{"compound": "CuZn(111)", "space_group": "Pm-3m", "system": "16.9 Å slab, relaxed in the 1×1 cell, cut between atomic planes 0.84 Å apart, with Zn outermost on one side and Cu on the other", "method": "r²SCAN", "remark": "may depend on the slab's thickness", "work function (on the side cut with Zn outermost) [eV]": 4.08, "work function (on the side cut with Cu outermost) [eV]": 4.22}
{"compound": "IrAl3(01-12)", "space_group": "P63/mmc", "system": "Na3As-type structure, 16.0 Å slab, relaxed in the 1×1 cell, cut between atomic planes 0.89 Å apart, with Ir and Al outermost on both sides", "method": "r²SCAN", "work function [eV]": 4.25}
{"compound": "Co(20-21)", "space_group": "P63/mmc", "system": "unreconstructed, terrace ending in a close pair of planes, vicinal to (10-11), lowest-energy edge termination in PBEsol, whose least coordinated atom is Co with 8 neighbours", "method": "PBEsol", "remark": "not checked against measurements", "work function [eV]": 4.88, "expt.": "Co (hcp, P63/mmc): work function 5 eV"}
{"compound": "TiN(153)", "space_group": "Fm-3m", "system": "unreconstructed, vicinal to Ti-ended (111), second lowest-energy edge termination in PBEsol at midway chemical potentials, whose least coordinated atom is Ti with 2 neighbours, stoichiometric", "method": "PBEsol", "remark": "not checked against measurements", "work function [eV]": 3.36, "expt.": "TiN (Fm-3m): work function 4.7 eV"}
{"compound": "Ti2N", "space_group": "P42/mnm", "system": "(100) surface, anti-rutile-type structure, 19.7 Å slab, with a stepped cut in a cell of 3.02 × 9.87 Å", "method": "r²SCAN", "remark": "r2SCAN probably overstates the clean faces' magnetism", "work function (the lower of its 2 distinct values) [eV]": 3.70, "work function (the higher of its 2 distinct values) [eV]": 3.96}
{"compound": "TaN", "space_group": "Fm-3m", "system": "(100) surface, 15.4 Å slab, with a stepped cut in a cell of 3.11 × 6.22 Å", "method": "r²SCAN", "remark": "in r2SCAN the structure is unstable, or nearly so, even before it's strained; may depend on the slab's thickness; r2SCAN probably overstates the clean faces' magnetism; the clean faces are a reconstruction, which may need heat to form; the slab has begun to turn into another phase", "work function (the lower of its 2 distinct values) [eV]": 2.76, "work function (the higher of its 2 distinct values) [eV]": 5.25}
{"compound": "epitaxial two-monolayer Mo film constrained to the in-plane lattice of its Ru(0001) substrate", "method": "r²SCAN+rVV10", "remark": "the added element's arrangement is assumed", "work function [eV]": 5.18}
{"compound": "Ni2Al3(10-10)", "space_group": "P-3m1", "system": "D513 structure, 17.3 Å slab, relaxed in the 1×1 cell, cut between atomic planes 1.16 Å apart, with Al outermost on one side and Ni and Al on the other", "method": "r²SCAN", "work function (on the side cut with Al outermost) [eV]": 3.96, "work function (on the side cut with Ni and Al outermost) [eV]": 4.38}
{"compound": "ZrC", "space_group": "Fm-3m", "system": "(210) surface, 15.8 Å slab, relaxed in the 1×1 cell, cut between atomic planes 1.05 Å apart, with Zr and C outermost on both sides", "method": "r²SCAN", "work function [eV]": 3.62, "expt.": "ZrC (Fm-3m): work function 3.8 eV"}
{"compound": "Ir-substituted Al(111) with 25% Ir in the first atomic layer", "method": "RPBE", "remark": "the added element's arrangement is assumed", "work function [eV]": 4.04}
{"compound": "WSi2(320)", "system": "C11b structure, unreconstructed, vicinal to (110)", "method": "RPBE on rescaled PBEsol geometries", "remark": "not checked against measurements", "work function [eV]": 4.35}
{"compound": "TiSi2(011)", "space_group": "Cmcm", "system": "C49 structure, axes a < c < b, 15.5 Å slab, relaxed in the 1×1 cell, a corrugated cut whose sides interlock by 0.40 Å, with Si outermost on both sides", "method": "r²SCAN", "work function [eV]": 4.63, "expt.": "TiSi2 (Fddd): work function 3.95 eV"}
{"compound": "Cu", "space_group": "Fm-3m", "system": "decohesion at a (111) layer of indium atoms substituting for copper, 9.04 In per nm² or 1 per 2 primitive cells of the plane, neutral cell, cut between atomic planes 2.06 Å apart, with In on the relaxed surface after cleaving", "method": "r²SCAN", "work function (of the face with In) [eV]": 4.01}
{"compound": "FeAl", "space_group": "Pm-3m", "system": "(111) surface, 16.4 Å slab, relaxed in the 1×1 cell, cut between atomic planes 0.82 Å apart, with Fe outermost on one side and Al on the other", "method": "r²SCAN", "remark": "a lower, probably false magnetic state was set aside", "work function (on the side cut with Fe outermost) [eV]": 4.70, "work function (on the side cut with Al outermost) [eV]": 4.75}
{"compound": "Hf(0001)", "space_group": "P63/mmc", "system": "20.1 Å slab, relaxed in the 1×1 cell, cut between atomic planes 2.52 Å apart", "method": "r²SCAN", "remark": "r2SCAN probably overstates the clean faces' magnetism", "work function [eV]": 4.24, "expt.": "Hf (Im-3m): work function 3.53 eV (above the allotropic transition point)"}